Q: What does DFT-PBE give for a 2D slab of Mo2Se2STe?
A: The enthalpy of mixing from the two-dimensional end members Mo2S3Te and Mo2Se3Te of the same structure type is 6.176 meV atom⁻¹.